DFT results

CaAu2Ge2 (I4/mmm, No. 139)
functional: r2SCAN
orbital-resolved DOS at EF for Ca 3d (eV⁻¹ per Ca atom): 0.30
orbital-resolved DOS at EF for Au 5d (eV⁻¹ per Au atom): 0.13
orbital-resolved DOS at EF for Ge 4s (eV⁻¹ per Ge atom): 0.083
orbital-resolved DOS at EF for Ge 4p (eV⁻¹ per Ge atom): 0.59

Ga3PSe3 (Pmn21, No. 31)
functional: r2SCAN
elastic tensor component C44: 33.6 GPa
elastic tensor component C55: 38.6 GPa
elastic tensor component C66: 14.0 GPa

Ti5Sn3N (P63/mcm)
functional: r2SCAN
Re(ε) at 633 nm: 2.9
imaginary part of the dielectric function at 633 nm: 19

CuIn (C2/m, No. 12)
functional: r2SCAN
reflectance (λ = 450 nm): 74 %
reflectance (λ = 550 nm): 75 %
reflectance (λ = 633 nm): 72 %
reflectance (λ = 650 nm): 71 %

Li6PoO6 (R-3m)
functional: r2SCAN
mean Li Bader volume: 3.0 Å³
mean Po Bader volume: 12.0 Å³
mean O Bader volume: 18.3 Å³

Na2FeU2(C2O4)6·4H2O (P-1, No. 2)
functional: r2SCAN+U
average net Bader charge per Na atom: 0.91 e
average net Bader charge per Fe atom: 1.58 e
average net Bader charge per U atom: 2.81 e
average net Bader charge per H atom: 0.64 e
average net Bader charge per C atom: 1.75 e
average net Bader charge per O atom: -1.26 e

C8H10Cu2F4N4O2 (P21/c)
functional: r2SCAN+rVV10
bulk modulus B: 31 GPa

Ta11W (Cmmm, No. 65)
functional: r2SCAN
ρλ along the worst axis: 7.08 ×10⁻¹⁶ Ω m²

CaTaAs2 (R-3m, No. 166)
functional: r2SCAN
electron occupation of the 5d subshell per tantalum atom: 3.9
occupied Ta 5d band center relative to the Fermi level: -3.13 eV
electron occupation of the 4s subshell per arsenic atom: 1.6
occupied As 4s band center relative to the Fermi level: -11.38 eV
electron occupation of the 4p subshell per arsenic atom: 4.1
occupied As 4p band center relative to the Fermi level: -3.35 eV

Sc2Ti3TaN6 (C2/m, No. 12)
functional: r2SCAN
volume-normalised absorption cross-section of a small spherical particle in water over 400–700 nm: 45 μm²/μm³
volume-normalised absorption cross-section of a small spherical particle in water over 700–1350 nm: 2.5 μm²/μm³

C10H9BrCuNS (P-1, No. 2)
functional: r2SCAN+rVV10
shear modulus μ: 4.6 GPa
modulus of elasticity: 12.2 GPa
Poisson ratio: 0.33
mass density: 2.07 g cm⁻³
bulk modulus −V(∂P/∂V): 11.0 GPa
universal anisotropic index: 4.8

Ra2AcRuO6 (C2/m, No. 12)
functional: HSE06
computed minimum direct energy gap: 2.59 eV

SbAs2 (C2/m, No. 12)
functional: r2SCAN+rVV10
orbital-resolved DOS at EF for Sb 5s (eV⁻¹ per Sb atom): 0.017
orbital-resolved DOS at EF for Sb 5p (eV⁻¹ per Sb atom): 0.28
orbital-resolved DOS at EF for As 4s (eV⁻¹ per As atom): 0.005
orbital-resolved DOS at EF for As 4p (eV⁻¹ per As atom): 0.042

Au2Zn2Sn (I4/mmm, No. 139)
functional: r2SCAN
shear modulus μ: 17.5 GPa
modulus of elasticity: 49.3 GPa
Poisson ratio: 0.41
mass density: 11.4 g cm⁻³
bulk modulus −V(∂P/∂V): 91.6 GPa
universal anisotropic index: 7.9

Co2Se (Cmcm, No. 63)
functional: r2SCAN+rVV10
average net Bader charge per Co atom: 0.22 e
average net Bader charge per Se atom: -0.44 e

GdTbCl6 (C2, No. 5)
functional: r2SCAN+rVV10
Gd local moment (Tb 4f moments not included): 6.95 Bohr magnetons

NaB13C2 (Imma, No. 74)
functional: r2SCAN
c-axis hole effective mass: 1.0 m_e
mh* (∥ b): 1.1 m_e
effective hole mass parallel to a: 1.6 m_e

CuInTiSe2S (Cmcm, No. 63)
functional: r2SCAN
mean atomic volume: 20.5 A^3/atom

RbHgZnF6 (C2/m)
functional: r2SCAN
orbital-resolved DOS at EF for Hg 5d (eV⁻¹ per Hg atom): 0.55
orbital-resolved DOS at EF for Zn 3d (eV⁻¹ per Zn atom): 0.26
orbital-resolved DOS at EF for F 2p (eV⁻¹ per F atom): 0.26

Ba3Mg3Al8 (Immm, No. 71)
functional: r2SCAN
mean Ba Bader volume: 27.4 Å³
mean Mg Bader volume: 15.0 Å³
mean Al Bader volume: 28.7 Å³

BaPt2GaSn (P4/nmm)
functional: r2SCAN
ωp: 3.75 eV
Fermi velocity vF (rms): 4.32 ×10⁵ m/s
interconnect figure of merit ρλ: 16.3 ×10⁻¹⁶ Ω m²
minimum plasma frequency: 2.62 eV
ωp,max: 4.21 eV
electrical resistivity times electron mean free path (ρ·λ) for transport along the best axis: 13.0 ×10⁻¹⁶ Ω m²

W6Mo2Cr (Fmmm, No. 69)
functional: r2SCAN
reflectance (λ = 450 nm): 57 %
reflectance (λ = 550 nm): 56 %
reflectance (λ = 633 nm): 57 %
reflectance (λ = 650 nm): 57 %

Ni2PtAl (P4/mmm, No. 123)
functional: r2SCAN
total magnetic moment per atom: 0.23 μB per atom

Mn4SnSe8 (R-3m)
functional: HSE06
computed Eg: 0.00 eV

Ba2Pt4AuSn3 (P-4m2, No. 115)
functional: r2SCAN
lightness in the CIE L*a*b* color space: 78
CIELAB red-green coordinate a*: 2
yellowness (b*): 9
CIELAB chroma C*: 9

PtCuAuZn (Pmmm, No. 47)
functional: r2SCAN
elastic tensor component C44: 94.2 GPa
elastic tensor component C55: 78.0 GPa
elastic tensor component C66: 75.6 GPa

Zr5Sb3 (P63/mcm, No. 193), 121Sb Mössbauer spectrum
functional: r2SCAN
Sb Mössbauer shift δ (w.r.t. InSb): 2.15 mm/s
signed quadrupole coupling constant (QCC) of Sb: -3.54 mm/s
electric field gradient (EFG) Vzz at antimony nuclei: 8.08 ×10²¹ V/m²
Sb quadrupolar asymmetry parameter ηQ: 0.87

BaErCuS3 (Cmcm, No. 63)
functional: r2SCAN
electric field gradient (EFG) Vzz at barium nuclei: -2.92 ×10²¹ V/m²
Ba quadrupolar asymmetry parameter ηQ: 0.21
unsigned quadrupole coupling constant (QCC) of Ba: 16.7 MHz
highest-frequency Ba NQR line: 8.40 MHz
electric field gradient (EFG) Vzz at copper nuclei: -1.33 ×10²¹ V/m²
Cu quadrupolar asymmetry parameter ηQ: 0.58

Li3Sc3USe8 (R-3m, No. 166)
functional: r2SCAN
CBM effective mass: 2.70 m_e

Sc2Rh4GaAl (P4/mmm)
functional: r2SCAN
reflectance (λ = 450 nm): 41 %
reflectance (λ = 550 nm): 48 %
reflectance (λ = 633 nm): 57 %
reflectance (λ = 650 nm): 57 %

Tl3Ca2PaS6 (C2/m, No. 12)
functional: HSE06
computed minimum direct energy gap: 2.55 eV
computed Eg^SOC: 2.43 eV
computed direct band gap with SOC: 2.46 eV

Pt6Cu5Al (Cmmm)
functional: r2SCAN
ρλ along the worst axis: 11.3 ×10⁻¹⁶ Ω m²